Calculated properties

## trigonal NaAgPtF6 [#149]
r2SCAN+D3(BJ)-ATM results
remark: doubtful: it includes the strain energy of another functional's geometry
ΔHf: -1.8 eV per atom

## YSi2 [P6/mmm]
PET-OMAD-S (machine-learned potential) results
ΔHf: -0.6 eV per atom

## tetragonal Mg2SnSiP4 [#82]
DFT-PBEsol results
ΔHf: -0.4 eV per atom

## tetragonal TaNi [#129]
SCAN results
ΔHf: -0.2 eV per atom

## Pb3S2BrCl [Cm]
DFT (r2SCAN) results
ΔHf: -0.9 eV per atom

## trigonal Sr2CaTe3 [#164]
DFT-PBEsol results
ΔHf: -1.7 eV per atom

## cubic MgCd3Se4 [#215]
DFT (r2SCAN) results
ΔHf: -0.9 eV per atom

## AlSb [P42/mnm]
TM results
ΔHf: 0.0 eV per atom
measured: AlSb (cubic, F-43m): formation enthalpy = -50.2 kJ/mol (298 K)